Simulation summary

[r²SCAN+D3(BJ)] ErSCl (space group Pmmn), sheet, 2 layers (remark: doubtful): calculated band gap = 0.82 eV
[r²SCAN+D3(BJ)-ATM] Ti6C2O (space group P42/mnm), (001) surface, 18.3 Å film: calculated band gap = 0.00 eV
[HSE06] Rb2KCoH6 (rubidium potassium cobalt hydride) (space group Fm-3m, no. 225), (110)-oriented surface, 8.8 Å film: calculated band gap = 2.91 eV
[HSE06] GaAl4N2As3 (space group R3m, no. 160): calculated band gap = 0.00 eV
[PBEsol] Cd5ZnS2Se4 (space group P31m, no. 157): calculated band gap = 0.79 eV
[HISS] Ta-Mo-Mn-Ru compound TaMo5Mn2Ru4 (space group I4mm, no. 107): calculated band gap = 0.00 eV
[BLYP] Co-Pt-Cu compound CoPtCu5 (space group Cm, no. 8): calculated band gap = 0.00 eV
[HSEsol] MgSc2B6 (magnesium scandium boride) (space group P6/mmm, no. 191), (10-10)-oriented surface, 9.3 Å film: calculated band gap = 0.00 eV
[HSE06] Ta-Mo compound Ta4Mo3 (space group R-3m, no. 166), (0001)-oriented surface, 6.5 Å film: calculated band gap = 0.00 eV
[r2SCAN] Ir-Zn-Ga compound Ir3Zn2Ga (space group Cmmm, no. 65), (010)-oriented surface, 6.4 Å film: calculated band gap = 0.00 eV
[PBEsol] Cd2HgTe3 (cadmium mercury telluride) (space group Cc, no. 9): calculated band gap = 0.15 eV
[TASK] SrGeTeO6 (space group P312, no. 149): calculated band gap = 5.02 eV
[PBEsol] Hf4N5 (space group I4/m): calculated band gap = 0.00 eV
[HISS] Ni3Sb2As2 (space group P21/c, no. 14), (010)-oriented surface, 6.4 Å film: calculated band gap = 0.00 eV
[HSE06] ordered Ba0.875Ca0.125Pb2 (space group Pm, no. 6) (remark: doubtful: the gap is so narrow that the bands may be crossed or inverted): calculated band gap = 0.07 eV
[HLE17] As (space group Imma, no. 74): calculated band gap = 0.00 eV [measured: As (amorphous): band gap 1.18 eV (300 K)]
[HSEsol] InSbO3 (space group R-3, no. 148), 2D form, 3 layers: calculated band gap = 4.21 eV
[HISS] Fe-Co-Pt compound FeCo2Pt, (100)-oriented slab, about 7 Å thick, with Cu for the outermost Fe: calculated band gap = 0.00 eV
[r2SCAN] BaSr3Ca4Sn4 (space group Pm): calculated band gap = 0.57 eV
[HSE06] ordered Cd0.25Hg0.75As2 (space group C222, no. 21): calculated band gap = 0.00 eV
[HSE06] Zr6C2N, (101)-oriented slab, about 10 Å thick ({301} on the underlying tetragonal axes), with Si for the outermost C: calculated band gap = 0.00 eV
[PBEsol] Y4HfRh5 (space group P4/mmm), (110) surface, 7.0 Å film: calculated band gap = 0.00 eV
[OFR2] Tl4In3GaC6 (space group Pm): calculated band gap = 0.00 eV
[HSE06] Ti-Nb compound TiNb (space group Pm-3m, no. 221): calculated band gap = 0.00 eV
[PBEsol] MoRu6Al5 (space group Immm), (001) surface, 12.7 Å film: calculated band gap = 0.00 eV
[HSE06+D3] ordered In0.5Ga0.5Se (space group Pmma, no. 51): calculated band gap = 1.50 eV
[optB86b-vdW] Ti2RhSi2 (titanium rhodium silicide) (space group P4/mbm, no. 127), (100)-oriented surface, 6.1 Å film: calculated band gap = 0.00 eV
[r2SCAN] Sc5C (space group C2/m): calculated band gap = 0.00 eV
[HSE06] Zr-Hf-Co compound ZrHf4Co (space group P4/mmm, no. 123): calculated band gap = 0.00 eV
[HSE12s] Cu2O (copper oxide) (space group Cmcm, no. 63), (100)-oriented surface, 3.7 Å film: calculated band gap = 2.48 eV [measured: bulk Cu2O (phase not stated): band gap 2.17 eV (4.2 K, yellow exciton series limit, dipole-forbidden direct gap, exciton absorption spectroscopy)]
[HSE06] Ca3Al2Si2 (calcium aluminum silicide) (space group Immm, no. 71), (010)-oriented surface, 8.9 Å film: calculated band gap = 0.00 eV
[r2SCAN] W-Mo-Ni compound W3Mo2Ni (space group Amm2, no. 38): calculated band gap = 0.00 eV